Calculated properties

| Compound | Symmetry | System | Method | Result |
|---|---|---|---|---|
| Ni$_{3}$CoHf$_{2}$Si$_{4}$ | #21 | -3% [100] uniaxial strain | GGA-PBEsol | maximum first-shell bond length around cobalt 2.228 Å; strain averaged over the two transverse directions 0.830 % |
| CoFeNbSi | #216 | +3% [110] uniaxial strain | rSCAN | net spin moment 0.50 μ_B/atom |